Simulation summary

Formula; Space group; Case; Theory; Remark; Result
In5Al2As7; I-4m2; Cd substituting for In (site 3 of 3), 1 in 10; TASK; doubtful: the moment doesn't fit the electron count, so bands are partly filled on this k-mesh; "calculated largest eigenvalue gap in the neighborhood of the Fermi level 1.141 eV; calculated energy gap between occupied and unoccupied states 0.000 eV"
RuTi; -; (110) slab, roughly 9 Å in thickness, outermost Ti sites occupied by Fe; WC; -; calculated band gap 0.0 eV
Cu2CdSiSSe3; Cm; -; r²SCAN; -; atomic volume 22 Å³ per atom
Bi₂MgF₁₂; P-1, #2; ultrathin sheet, 2 monolayers; HSE06+D3; -; calculated lowest direct band-gap energy E_dir 4.841 eV
TaHf₄Se₁₀; P-1, #2; substitutional Ti impurity at the Hf site (site 1 of 2), 1/8 substitution; r2SCAN+D3(BJ); -; "lattice parameter a 3.672 Å; unit-cell edge length b 8.879 Å; unit-cell edge length c 11.54 Å; average distance from the dopant site to its 6 nearest neighbors 2.588 Å; ΔV_atom/V_atom -1.404 %"
CoV₇; I4/mmm, #139; (100) slab, 4.1 Å thick film; GGA-PBEsol; -; near-Fermi-level density of states (DOS, window half-width ≈ 0.2 eV) 1.652 states/eV per atom
Fe3As; P63/mmc; (10-10) surface, 13.0 Å film; HSE03; -; calculated band gap 0.0 eV
ordered WTe₀.₂₅S₁.₇₅; Pm, #6; -; vdW-DF2; doubtful: it includes the strain energy of another functional's geometry; ΔE_f -0.6 eV atom⁻¹
Sn₂Pt₃NiLa₄; Cm, #8; -; MACE-MPA-0 (machine-learned potential); -; atomic volume 25 Å³ per atom
Ga₆Nb₁₀C; P-31m, #162; -; r2SCAN+SOC; -; near-Fermi-level density of states (DOS, window half-width ≈ 0.4 eV) 0.514 states/eV per atom
GdTaO4; P2/c; C substituting for O (4-fold site), 1 in 16; GGA-PBEsol; -; "lattice parameter a 5.049 Å; unit-cell edge length b 5.511 Å; unit-cell edge length c 5.471 Å; avg. dopant–NN distance 1.579 Å; ΔV_atom/V_atom 1.301 %"
PtRuP; F-43m, #216; -; HSE; -; calculated band gap 0.0 eV